Simulation summary

Crystal & Space group & System & Functional & Mean distance to the nearest neighbour [Å] & Distance between the film's outermost nuclei [Å] & Shortest distance between two atoms [Å] \\
\hline
Li2CaSiO4(100) & I-42m & 12.6 Å thick film & r2SCAN & 1.793 & 11.93 & 1.617 \\
beta-SbO2(001) & - & 9.1 Å thick film & r2SCAN & 2.000 & 8.208 & 1.947 \\
BAlAsBi(11-20) & R3m & 5.9 Å thick film & PBEsol & 2.145 & 4.469 & 1.696 \\
MoGeSi(110) & I4mm & 9.2 Å thick film & PBEsol & 2.555 & 7.082 & 2.504 \\
Ti4CS(100) & I-4m2 & 6.7 Å thick film & PBE & 2.127 & 5.211 & 1.970 \\
PtNiSi2(010) & Pmc21 & 5.8 Å thick film & r2SCAN & 2.299 & 4.538 & 2.270 \\
scheelite-type NaReO4(001) & - & 8.7 Å thick film & r2SCAN & 1.863 & 7.816 & 1.731 \\
CdZnO2 & P3m1 & (11-20) surface, 13.5 Å film & PBEsol & 1.989 & 12.28 & 1.861 \\
PdNiBi2(10-10) & P-3m1 & 14.7 Å thick film & PBE & 2.719 & 13.14 & 2.680 \\
ordered W0.8Mo0.2(0001) & R-3m & 9.1 Å thick film & PBEsol & 2.573 & 7.661 & 2.481 \\
ordered CdSe0.5Te0.5(11-20) & P3m1 & 4.5 Å thick film & PBE & 2.654 & 3.010 & 2.604 \\
TiWTaC3 & P3m1 & (11-20) surface, 9.2 Å film & PBEsol & 2.094 & 7.865 & 2.007 \\